First-principles data

When wurtzite MgSe (space group P63mc) (-2.4% biaxial strain in the (10-10) plane) is calculated with SOGGA11, the atomic volume is 26.7 A^3/atom.